Simulation summary

1. Ni<sub>0.75</sub>Cu<sub>2.25</sub>Pt [Pm-3m], random solid solution: r²SCAN average sphere-integrated spin moment magnitude per Ni atom 0.83 Bohr magnetons, average sphere-integrated spin moment magnitude per Pt atom 0.11 Bohr magnetons
2. V<sub>3</sub>Ge<sub>0.25</sub>Al<sub>0.75</sub> [Pm-3n], random solid solution: r²SCAN average sphere-integrated spin moment magnitude per V atom 0.84 Bohr magnetons
3. Pd<sub>0.75</sub>Ir<sub>0.25</sub>F<sub>4</sub> [Fdd2], random solid solution: r²SCAN average sphere-integrated spin moment magnitude per Ir atom 0.52 Bohr magnetons
4. Lu<sub>0.75</sub>Gd<sub>0.25</sub>TaO<sub>4</sub> [P2/c], random solid solution: r²SCAN average sphere-integrated spin moment magnitude per Gd atom 6.86 Bohr magnetons